Q: What does RPBE//rev-vdW-DF2 give for *CCCHCHCHCHCHO → *CHCHCHCHCHCC + *O over Cu(111) (remark: not checked against measurements)?
A: The reaction energy at infinite separation of the adsorbed species is 0.59 eV.

Task: estimate the scalar-relativistic CCSD(T) result for an isolated pair of neutral Ti and Kr atoms (lowest electronic state found, relative to the separate atoms) (remark: not checked against measurements).
Answer: pair potential V(r) at r = 0.9 Å 201.2 eV, pair potential V(r) at r = 1 Å 131.7 eV, pair potential V(r) at r = 1.1 Å 88.45 eV, pair potential V(r) at r = 1.2 Å 60.49 eV, pair potential V(r) at r = 1.3 Å 41.61 eV and pair potential V(r) at r = 1.4 Å 28.94 eV

Task: estimate the harmonic transition-state theory on RPBE//rev-vdW-DF2 result for MoNI2* → MoNI* + I* on the Mo/N-terminated β-Mo2N(001) surface (remark: the saddle has no imaginary mode on a rigid slab).
Answer: log10(k_f/s⁻¹) at 200 °C 11.9, log10(k_f/s⁻¹) at 300 °C 12.0, log10(k_f/s⁻¹) at 400 °C 12.0 and log₁₀(k_−1/s⁻¹), reverse step, per site with θ = 1 for each reacting adsorbate, T = 300 °C 5.5

Task: estimate the PBE0-D3(BJ) on r2SCAN+rVV10 geometries result for the reaction Si-O + HF → Si-F + H-O of one molecule with one Si-O bond in SiO2 with an amorphous structure (for one 1.62 Å Si–O bond chosen for its low-energy transition state, attacked Si coordinated by 4 O, leaving O by 2 Si, Si–O–Si angle 128°) (remark: the same calculation in r2SCAN+rVV10 missed its lab check on reaction energies; a learned potential made the glass).
Answer: ΔE_rxn (vs. free molecule + empty glass, negative = favourable) -0.14 eV

Task: estimate the DFT (PBEsol) result for wurtzite GaN with Ca on 33.3% of the cation sites and Nb on 16.7% of the cation sites (stress-free, one quasi-random Ga24Ca16Nb8N48 cell, single domain) (remark: not checked against measurements; functionals disagree widely).
Answer: e33 1.11 C/m2

Task: estimate the B2GP-PLYP-D3(BJ)//ωB97X-D3(BJ) result for the gas-phase dissociative ionization e⁻ + MoEtCl4 → MoEtCl3 + Cl⁺ + 2 e⁻ (remark: not checked against measurements).
Answer: thermochemical onset at 0 K 15.15 eV

Task: estimate the DFT (r2SCAN) result for tetragonal (P42/nmc) ZrO2 with In on 3.12% of the cation sites and Ta on 3.12% of the cation sites (stress-free, one quasi-random Zr30InTaO64 cell) (remark: not checked against measurements).
Answer: mean optical dielectric constant 5.07

Q: What does ωB97M-V//ωB97X-D3(BJ) give for the gas-phase dissociative electron attachment e⁻ + Se(SiMe3)Cl → SeCl⁻ + SiMe3 (remark: not checked against measurements)?
A: The thermochemical onset at 0 K is 1.02 eV.

Q: What does DFT (PBEsol) give for yttrium-doped tetragonal ZrO2 (P42/nmc), 6.25% of cation sites, with O vacancies on 1.56% (compensating) plus 3.12% (uncompensated) of O sites (zero stress, one Zr30Y2O61 special quasirandom structure (SQS)) (remark: not checked against measurements)?
A: The mean optical dielectric constant is 6.05.

Task: estimate the harmonic transition-state theory on RPBE//rev-vdW-DF2 result for ring cleavage of surface-bound cyclo[C(CH3)(O)CHCHCHCH] to give the open-chain species CH3C(O)CHCHCHCH* on Rh(111).
Answer: log10(k_f/s⁻¹) at 200 °C 6.5, log10(k_f/s⁻¹) at 300 °C 7.7, log10(k_f/s⁻¹) at 400 °C 8.6 and log10 of the reverse rate constant in s⁻¹ at 300 °C 5.1

Task: estimate the r2SCAN-D4//PBE0-D3(BJ) result for the gas-phase reaction WF6 + H2O → WF5(OH) + HF (remark: not checked against measurements).
Answer: reaction enthalpy at 298 K 21.3 kJ mol⁻¹

Q: What does r2SCAN+rVV10 give for the band of the skeletal bend at Hf bonded to five O (mixed with the Hf-O stretch of O bonded to C and two Hf; the lower in wavenumber of 2 such; 2 modes per cell) at the reacting site after the step O-H* + Hf(OMe)4 → O-Hf(OMe)3* + MeOH on hydroxylated (-111) surface of monoclinic HfO2 with 2.3 terminal OH/nm² and 2.3 bridging OH/nm² (slab model with a cell area of 1.3 nm²) (remark: such values missed their lab check in r2SCAN+rVV10; the product may have lower forms; less sure, as it couples to atoms that were held)?
A: The intensity-weighted mean harmonic frequency is 342 cm^-1 and the harmonic frequency of the deuterated isotopologue (D replacing H) is 328 cm^-1.

Task: estimate the LAK with a full core hole on r2SCAN geometries result for an O atom (neighbours Ga at 1.91 Å (which has 5 O), In at 2.23 Å (6 O), In at 2.25 Å (6 O), In at 2.36 Å (5 O)) in indium gallium oxide (amorphous, 3 In per 1 Ga) (defect-free quenched model 1 in its rearranged, lower-energy state, convolved with a 1 eV broadening function, energy axis calibrated on the observed ZnO peak) (remark: not checked against measurements; a learned potential made the glass).
Answer: absolute height of the 1st of 2 peaks in the oxygen K-edge absorption spectrum 1.50 Mb and σ_abs at O K-edge peak 2 of 2 0.83 Mb

Q: What does r2SCAN+rVV10//rev-vdW-DF2 give for the reaction Ir(EtCp)* + O* → Ir* + cyclo[C(CH2CH3)(O)CHCHCHCH]* on Ir(211) (remark: the same calculation in rev-vdW-DF2 missed its lab check; the saddle is only one stage's, and another may be higher; DFT didn't follow the whole path)?
A: The E_a relative to separately adsorbed reactants is 2.98 eV.

Task: estimate the r2SCAN on an unrelaxed geometry taken from a crystal result for gaseous W4Cl16S4 (from the crystal with space group P21/c, 2 formula units per primitive cell).
Answer: energy of the S = 1 state relative to the S = 0 state 218 kJ/mol, energy of the S = 2 state relative to the S = 0 state 434 kJ/mol, energy of the S = 4 state relative to the S = 0 state 867 kJ/mol and energy of the S = 6 state relative to the S = 0 state 1421 kJ/mol

Task: estimate the r2SCAN+rVV10 result for tricarbonyl(cycloheptatriene)molybdenum adsorbed on a full inhibitor layer of butanethiol (bound by BuSH → C4H9S* + ½ H2; 5.9 per nm²) on Mo(110) (clean surface) (1.54 nm² periodic slab model) (remark: not checked against measurements).
Answer: molecular adsorption energy (negative if bound) -0.49 eV

Task: estimate the scalar-relativistic ωB97M-V result for an isolated neutral Kr–La atom pair (lowest-energy state found, with respect to the isolated atoms) (remark: not checked against measurements).
Answer: pair potential V(r) at r = 0.8 Å 592.6 eV, pair potential V(r) at r = 0.9 Å 380.3 eV, pair potential V(r) at r = 1 Å 256.1 eV, pair potential V(r) at r = 1.1 Å 177.4 eV, pair potential V(r) at r = 1.2 Å 124.8 eV and pair potential V(r) at r = 1.3 Å 87.97 eV

Task: estimate the r2SCAN+rVV10 result for a parallel bilayer of H-MoTe2 in AbA BcB stacking (under a vertical pressure of 0.5 GPa, sites lettered from the bottom, anions in capitals) (remark: not checked against measurements).
Answer: E_VBM(Γ) − E_vac (top side) -5.058 eV, VBM weight on layer 1 from the bottom 47 %, VBM weight on layer 2 from the bottom 53 %, K-valley conduction band edge E_c relative to the vacuum level on the upper side -3.956 eV, projected weight of the lowest-energy conduction band state on layer 1 from the bottom 100 % and projected weight of the lowest-energy conduction band state on layer 2 from the bottom 0.00 %

Task: estimate the harmonic transition-state theory on rev-vdW-DF2 result for the Ti(NH2)Br* + H* → Ti(NH2)* + HBr* step on the (100) surface of TiN with mixed N/Ti termination (remark: this method missed its lab check on barriers; freeing the products takes more than this barrier; a lower minimum lies just before the saddle; a reactant or product has no intact minimum).
Answer: base-10 logarithm of the per-site forward rate constant in s⁻¹ at 200 °C and unit coverages -16.1, base-10 logarithm of the per-site forward rate constant in s⁻¹ at 300 °C and unit coverages -10.9 and base-10 logarithm of the per-site forward rate constant in s⁻¹ at 400 °C and unit coverages -7.3

Task: estimate the HISS + transition-state theory with r2SCAN prefactors result for a-In-Zn-O (In:Zn = 1:2) containing an H_i defect (realization no. 5 of the 156-atom cell) (remark: a learned potential made the glass; the activation energy is too high, to judge by measurements).
Answer: log D (base 10, D in cm²/s) for the +1 charge state at 100 °C -19.6, log D (base 10, D in cm²/s) for the +1 charge state at 200 °C -15.6, log D (base 10, D in cm²/s) for the +1 charge state at 300 °C -13.0 and log D (base 10, D in cm²/s) for the +1 charge state at 400 °C -11.1

Task: estimate the DFT (r2SCAN) result for a Ga atom (bonded to 5 O; to 4 O without the defect; 2.48 Å from the defect) at interstitial H (charge -1; as a hydroxyl; nearest metals Ga at 2.5 Å, Zn at 2.7 Å, In at 3.0 Å, In at 3.2 Å and Zn at 3.6 Å) in glassy InGaZnO4 (remark: not checked against measurements; a learned potential made the glass; metals trap two of the electrons, and in HSE06 such forms are almost never as stable as charge +1; includes a lasting rearrangement of the glass; without the cell's charged background, about 0.2 eV higher per unit of positive charge; with the core hole its sign may differ).
Answer: initial-state Ga 1s core-level shift (CLS) from the mean Ga binding energy in the defect-free film 0.39 eV and initial-state ΔBE(Ga 1s) vs. the same atom without the defect 0.24 eV

Q: What does ωB97X-D3(BJ) give for gaseous Ir(MeCp)2 (name: bis(methylcyclopentadienyl)iridium)?
A: The zero-point vibrational energy is 6.071 eV.

Task: estimate the a collision-limit estimate on CCSD(T)//PBE0-D3(BJ) with Lindemann falloff result for the gas-phase reaction Pt(CH3)3Cp → Pt(CH3)2Cp + CH3 (remark: not checked against measurements).
Answer: log10 of an upper bound on the rate constant in s⁻¹ at 300 °C, in 100 Pa of N2 -2.0

Task: estimate the DFT (PBEsol) result for PtTl2 (space group I4/mcm, #140) (cell and coordinates from the r²SCAN meta-GGA).
Answer: average Fermi velocity 7.97 ×10⁵ m/s